PuCu2Si2 (plutonium copper silicide) in I4/mmm / HSE12s (remark: not the ground state) / average DOS within approximately ±0.2 eV of the Fermi level 0.191 states/eV per atom / spin polarization near the Fermi level -0.99 % / highest spin magnetic moment among all atomic sites 4.787 μB